Calculations on orthorhombic Pmc2₁ MgZnO2 with F at 2.6×10²¹ cm⁻³ on 6.25% of O sites (ordered alloy, periodic array of neutral dopants, site beside 2 Mg and 2 Zn, at the undoped r2SCAN lattice, site symmetry m, no spin-orbit coupling) with TASK on r2SCAN geometries (remark: the same calculation in HSE06 missed its lab check; another form is close in energy, and other methods may prefer it) yield an optical mass for E ∥ a in the rigid-band model of the undoped crystal at matched electron density of 0.585 m₀, a b-axis optical mass m*_opt (undoped host, rigid bands, same electron concentration) of 0.621 m₀ and a m_opt,∥c (undoped host, RBA, matched electron concentration) of 0.593 m₀.